Simulation summary

When one impact of a neutral 25 eV Br atom on rearranged configuration of F- and NH-bearing amorphous Si3N4 (normal incidence, aim point 0.1 Å from the highest-lying Si, line–atom distances 0.69 Å (F, 0.6 Å above top) and 0.10 Å (Si, 0.8 Å below top), 0 K slab, depth = distance below the highest host atom, negative when above) is calculated with r²SCAN molecular dynamics (remark: one trajectory, not a mean; a learned potential made the glass), the gain in potential energy (at 46.8 fs) is 5.83 eV, the gain in potential energy (at 62.8 fs) is 10.56 eV, the gain in potential energy (at 103.3 fs) is 18.16 eV, the gain in potential energy (at 144.4 fs) is 13.95 eV, the gain in potential energy (at 185.3 fs) is 13.39 eV and the gain in potential energy (at 225.3 fs) is 13.20 eV.

We ran ωB97M-V/C-PCM//B3LYP-D4 on aqueous Al-N scission with F⁻ as the etching species (Al(NH2)2(NH3)-NHAl(NH2)2(NH3) cluster for AlN) (explicit solvation by 3 further H2O, 1 mol dm⁻³ etchant, mechanism in which the metal first coordinates the new ligand) (remark: this method missed its lab check; includes the metal's uptake of water; the metal may hold too few waters; forms with a further bridge, which can be much lower, were left out) and found that its Gibbs energy of the product complex relative to the separated reactants (25 °C) is -104.6 kJ/mol.

We ran LAK ΔSCF on r²SCAN geometries on a Ga atom (neighbours O at 1.82, 1.86, 1.87 and 1.93 Å; nearest metal Ga at 2.88 Å; 2.46 Å from the defect) at interstitial H (charge +1; as a hydroxyl; nearest metals Ga at 2.5 Å, In at 2.6 Å, Ga at 2.6 Å, Ga at 2.7 Å and In at 2.8 Å) in amorphous oxide of In and Ga in the atomic ratio 1:5 (remark: not checked against measurements; a learned potential made the glass; without the cell's charged background, about 0.2 eV higher per unit of positive charge) and found that its core-level Ga 2p binding-energy shift (relative to its element's mean in the defect-free film) is 0.92 eV.

We ran r²SCAN+rVV10 on the reaction SiCl3* → SiCl2* + Cl* (further dissociation; following Si2Cl6 → SiCl3* + SiCl3*; the grafted Si is bonded to no atom of the surface; SiCl3 = trichlorosilyl) on TiN(100) surface, no adsorbates or surface termination groups (1.16 nm² supercell) (remark: its electronic state is in doubt) and found that its Si-Cl distance at the transition state (a bond that the reaction breaks) is 3.07 Å and its lower bound on the transition state's imaginary frequency is 76 cm-1.

We ran r²SCAN on r²SCAN+rVV10 geometries on a Xe atom (bonded to 2 F) of intact adsorbed XeF2 on fluorinated m-HfO2(-111) at a coverage of 18.3 F atoms nm⁻² (coverage = 0.76/nm2) (remark: the surface is metastable, as it has a lower form; a bond of the surface opens) and found that its Bader charge of Xe (ground state) is 1.28 e.

When the (Ge)(O)(Si)Si dangling-bond center, with the DB on the central Si, near the SiO2/Si0.5Ge0.5(001) interface (Si0.5Ge0.5 coherently strained to Si) (0.7 Å into the Si0.5Ge0.5 from interface 2, total charge 0, reaction: Si-H + H′2 → Si-H′ + HH′) is calculated with DFT (r2SCAN) (remark: one path at one site in one model; the reactants have a lower arrangement; the products have a lower arrangement; the same calculation in HSE06 missed its lab check), the reaction energy (final less initial state) is 0.20 eV.

We ran r²SCAN molecular dynamics on the gallium recoil atom in gallium(III) nitride (P6_3mc) (wurtzite phase, 74 eV PKA bonded to 4 N, 192 atoms, T = 0 K, launched ~3° off [11-20] and 33° off the vector to a bonded neighbor, aimed to miss the Ga atom 3.2 Å ahead by 0.2 Å, one MD run) (remark: the pseudopotentials are a few % off in the closest collision) and found that its distance of the struck atom from its site (at 57.84 fs) is 2.61 Å, its distance of the struck atom from its site (at 85.84 fs) is 2.63 Å, its distance of the struck atom from its site (at 129.03 fs) is 2.31 Å, its distance of the struck atom from its site (at 193.81 fs) is 1.73 Å, its distance of the struck atom from its site (at 290.8 fs) is 1.22 Å and its distance of the struck atom from its site (at 434.26 fs) is 0.41 Å.

When the aqueous cleavage of the Si-Sb bond of Si(OH)3-SbH2 (a cluster model of antimony-doped silicon) by water (associative mechanism, in pure water, 3 extra water molecules treated explicitly) is calculated with ωB97M-V/SMD//B3LYP-D4 (remark: this method missed its lab check; the change with temperature is unreliable), the Gibbs energy barrier at 80 °C (largest rise from the reactants or any minimum reached first) is 69.5 kJ/mol, the log10 of the Eyring rate per bond in s⁻¹ (80 °C, in pure water) is 2.6, the Gibbs energy barrier at 160 °C (largest rise from the reactants or any minimum reached first) is 82.9 kJ/mol and the log10 of the Eyring rate per bond in s⁻¹ (160 °C, in pure water) is 3.0.